an optimally tuned hybrid (PBE-based) predicts that Cl3 Cs2 Ge1 I1 in Pnma has a tuned amount of Fock exchange in the short range of 49.8 % and a WF spread Ω for the orbital used to tune the hybrid of 2.70 Å². an optimally tuned hybrid (PBE-based) predicts that ordered Ba0.5Ca0.5O2 in P-1 has a tuned amount of Fock exchange in the short range of 35.9 % and a WF spread Ω for the orbital used to tune the hybrid of 1.78 Å². an optimally tuned hybrid (PBE-based) predicts that Hg1 S4 Tl2 in I-4 has a tuned amount of Fock exchange in the short range of 20.3 % and a WF spread Ω for the orbital used to tune the hybrid of 2.53 Å². an optimally tuned hybrid (PBE-based) predicts that Ag2 O4 Si1 Zn1 in Pc has a tuned amount of Fock exchange in the short range of 41.9 % and a WF spread Ω for the orbital used to tune the hybrid of 0.72 Å². an optimally tuned hybrid (PBE-based) gives ordered Ga0.5Al0.5SiAs in P3m1 a tuned amount of Fock exchange in the short range of 26.3 % and a WF spread Ω for the orbital used to tune the hybrid of 3.59 Å². an optimally tuned hybrid (PBE-based) gives hexagonal YInO3 in P6_3cm a tuned amount of Fock exchange in the short range of 26.0 % and a WF spread Ω for the orbital used to tune the hybrid of 1.20 Å². an optimally tuned hybrid (PBE-based) gives Ba4Al6O13 in P63mc a tuned amount of Fock exchange in the short range of 20.0 % and a WF spread Ω for the orbital used to tune the hybrid of 1.63 Å².